DFT results

compound; symmetry; system; method; remark; result; expt.
NiTeS; Pnma; -; r2SCAN meta-GGA; the magnetic order is undecided; total magnetic moment per atom 0.00 μ_B/atom; -
Be3SiP2S2; P-4m2; -; r2SCANh; -; computed band gap 2.37 eV; -
Ge15Si3Se28S8; P222; -; HSEsol; -; "computed direct band gap 2.12 eV; computed band-gap energy (incl. SOC) 1.92 eV; density ρ 2.72 g/cc; E_compound − E_competing phases 52 meV/atom"; -
Sm2O2Te; I4/mmm; -; HSE06 with spin-orbit coupling where it matters, at 300 K; without spin-orbit coupling; "HSE06 hole DOS mass 2.60 m₀; HSE06 electron DOS mass 5.15 m₀"; -
Mg14Ti7O12N9; P-3m1; -; r2SCAN meta-GGA; -; "minimum plasma energy over polarizations 0.00 eV; intermediate principal plasma energy normalized to the largest 1; integrated solar absorptance A_sol of an optically flat surface 62 %; visible light transmittance of a film 200 nm thick 8 %; Q_LSP (−ε′/ε″) at 555 nm 0.00; reflectance at 555 nm 11 %"; -
V2O5; P6/mmm; -; G0W0@r2SCAN; -; "minimum vertical band gap from one-shot GW with spin-orbit coupling 1.54 eV; computed energy difference between the lowest direct and fundamental quasiparticle gaps (G₀W₀ including spin–orbit coupling) 0.57 eV"; -
La2NpO4S; P4/mmm; -; r2SCAN+U; -; computed direct band gap 1.85 eV; -
Zn2NCl; Pna21; -; r2SCAN meta-GGA; -; mean atomic volume 16.9 Å³/atom; -
Cu3VO6; Cmc21; -; r2SCAN+U; -; mean atomic volume 12.5 Å³/atom; -
CsTaW6SbO24(NO2); R3; element: O; HSE06, with a core hole and no reference; -; mean O 1s core-level binding energy from HSE06 core-hole calculations 527.19 eV; -
MgNi(BO3)2(10-11); R-3; spin polarization neglected; r2SCAN+U; -; E_surf 1.86 J m-2; -
Ni2B(111); I4/mcm; spin polarization neglected; r2SCAN meta-GGA; -; E_surf 2.59 J m-2; -
SmTaO4; P2/c; -; r2SCAN meta-GGA; 4f levels left out; computed band gap 4.53 eV; SmTaO4 (monoclinic): optical gap 3.68 eV (diffuse reflectance)
GeS; R-3m; wavelength: 670, thickness: 2500, diameter: 30, bias: 5, gap: HSE06, bands: semilocal, shift: 0.5; a photodiode's simulation (drift-diffusion from r2SCAN+rVV10 and HSE06, with an input set by hand); with an input set by hand; "bandwidth (BW) as a photodiode 4.45 GHz; QE at 670 nm 100 %; bandwidth-efficiency product 4.45 GHz; saturation photocurrent per unit area 553.5 A/cm²"; -
Ti7Si4N13; R-3m; -; r2SCAN meta-GGA; -; "hyperbolic bandwidth 0.36 eV; metric chroma (C*) 16; lightness L* 46; a* (redness/greenness) 16; b* (yellowness/blueness) -4; integrated solar absorptance A_sol of an optically flat surface 52 %"; -
Lu5CN4; I4/mmm; -; r2SCAN meta-GGA; -; mean atomic volume 13.5 Å³/atom; -
LiAg2Sb; Cmcm; -; r2SCAN meta-GGA; -; enthalpy of formation -0.21 eV atom⁻¹; -
K3Na3Bi2; P-3m1; -; r2SCAN+rVV10; -; enthalpy of formation -0.52 eV atom⁻¹; -
SnGeSi2(101); I-42d; -; r2SCAN meta-GGA; -; E_surf 1.20 J m-2; -
CsAuZn; R-3m; -; r2SCAN meta-GGA; -; mean atomic volume 34.5 Å³/atom; -
Mg6NiO8; Fm-3m; -; HSE06 hybrid DFT; -; "computed direct band gap 3.68 eV; density ρ 3.83 g/cc; E_compound − E_competing phases 14 meV/atom"; -
LiGa6Si; Imma; -; r2SCAN+rVV10; -; "modulus of elasticity in shear 37 GPa; modulus of elasticity in tension 92 GPa"; -
Pd2H3(21-31); R-3c; -; r2SCAN meta-GGA; -; work function Φ 5.30 eV; -
PbBiCuTeSe2; Pnma; -; HSE06 hybrid DFT; -; mean atomic volume 27.3 Å³/atom; -